Calculated properties

Within RPBE, HfCu2(001) surface (I4/mmm, No. 139) is found to have a barrier to splitting gaseous NH3 in RPBE of 0.90 eV, a barrier to splitting adsorbed NH3 in RPBE of 1.16 eV, a transition-state energy for splitting NH3 in RPBE of 0.90 eV, an adsorption energy of whole NH3 in RPBE of -0.26 eV and an energy of NH3's fragments side by side in RPBE of -0.77 eV. LiLaGe(101) surface (Pnma, No. 62) was studied in RPBE, where its barrier to splitting gaseous NH3 in RPBE equals 0.16 eV, its barrier to splitting adsorbed NH3 in RPBE equals 0.79 eV, its transition-state energy for splitting NH3 in RPBE equals 0.16 eV, its adsorption energy of whole NH3 in RPBE equals -0.63 eV and its energy of NH3's fragments side by side in RPBE equals -1.32 eV. The (001) surface of ThFe2Si2 (I4/mmm) was studied in RPBE, where its barrier to splitting gaseous NH3 in RPBE equals 0.29 eV, its barrier to splitting adsorbed NH3 in RPBE equals 0.82 eV, its transition-state energy for splitting NH3 in RPBE equals 0.29 eV, its adsorption energy of whole NH3 in RPBE equals -0.53 eV and its energy of NH3's fragments side by side in RPBE equals -0.93 eV. Within RPBE, ErCu2P2(0001) surface (P-3m1, No. 164) is found to have a barrier to splitting gaseous NH3 in RPBE of 1.57 eV, a barrier to splitting adsorbed NH3 in RPBE of 1.88 eV, a transition-state energy for splitting NH3 in RPBE of 1.57 eV, an adsorption energy of whole NH3 in RPBE of -0.31 eV and an energy of NH3's fragments side by side in RPBE of 1.50 eV. CaMgAg2(100) surface (Fm-3m, No. 225) was studied in RPBE, where its barrier to splitting gaseous NH3 in RPBE equals 0.64 eV, its barrier to splitting adsorbed NH3 in RPBE equals 1.34 eV, its transition-state energy for splitting NH3 in RPBE equals 0.64 eV, its adsorption energy of whole NH3 in RPBE equals -0.71 eV and its energy of NH3's fragments side by side in RPBE equals -0.50 eV. NaSrMgAg(001) surface (P4/nmm, No. 129) was studied in RPBE, where its barrier to splitting gaseous NH3 in RPBE equals 0.65 eV, its barrier to splitting adsorbed NH3 in RPBE equals 1.14 eV, its transition-state energy for splitting NH3 in RPBE equals 0.65 eV, its adsorption energy of whole NH3 in RPBE equals -0.49 eV and its energy of NH3's fragments side by side in RPBE equals -0.72 eV. Within RPBE, erbium phosphide(100) surface (Fm-3m, No. 225) is found to have a barrier to splitting gaseous NH3 in RPBE of 0.76 eV, a barrier to splitting adsorbed NH3 in RPBE of 1.32 eV, a transition-state energy for splitting NH3 in RPBE of 0.76 eV, an adsorption energy of whole NH3 in RPBE of -0.56 eV and an energy of NH3's fragments side by side in RPBE of 0.75 eV. NaLi2Au(111) surface (Fm-3m, No. 225) was studied in RPBE, where its barrier to splitting gaseous NH3 in RPBE equals 1.06 eV, its barrier to splitting adsorbed NH3 in RPBE equals 1.41 eV, its transition-state energy for splitting NH3 in RPBE equals 1.06 eV, its adsorption energy of whole NH3 in RPBE equals -0.35 eV and its energy of NH3's fragments side by side in RPBE equals 0.15 eV. Within RPBE, the (001) surface of BaMgSi (P4/nmm) is found to have a barrier to splitting gaseous NH3 in RPBE of 0.51 eV, a barrier to splitting adsorbed NH3 in RPBE of 0.88 eV, a transition-state energy for splitting NH3 in RPBE of 0.51 eV and an adsorption energy of whole NH3 in RPBE of -0.37 eV.